Within GGA-PBEsol, the (110) surface plane of KIn₂ClBr₂ [I4/mmm, #139] (12.9 Å thick film) is found to have a VBM depth below vacuum of 4.75 eV.

The (010) surface of Ga6P5Sb [Cm] (5.9 Å film) was studied in r2SCAN+rVV10, where its VBM depth below vacuum equals 4.98 eV.